First-principles data

interstitial indium near the interface between amorphous Al$_{2}$O$_{3}$ and the underlying amorphous InGa$_{3}$Zn$_{2}$O$_{8}$ (5.7 Å into the amorphous InGa3Zn2O8 from interface 2, bonded to 6 O at charge +3, bonded to 1 In + 3 O at charge +1) was studied in TASK (remark: one site in one model; a metastable level in HSE06; the glass itself may hold the carrier; not converged with the cell's size; the same calculation in HSE06 missed its lab check), where its Fermi level above the amorphous InGa$_{3}$Zn$_{2}$O$_{8}$ VBM at which charge states +3 and +2 have equal formation energy equals 2.71 eV.

Zn on Hf's site near the interface of amorphous HfO2 on amorphous InGa3Zn2O8 (2.5 Å into the amorphous HfO2 from interface 2, at a site bonded to 6 O) was studied in HISS (remark: one site in one model; includes a wider rearrangement of the stack; involves a charge at which the stack's own anions bond to each other; not converged with the cell's size; the same calculation in HSE06 missed its lab check), where its Fermi level above the amorphous InGa$_{3}$Zn$_{2}$O$_{8}$ VBM at which charge states +2 and 0 have equal formation energy equals 1.75 eV and its Fermi level above the amorphous InGa$_{3}$Zn$_{2}$O$_{8}$ VBM at which charge states 0 and -2 have equal formation energy equals 2.25 eV.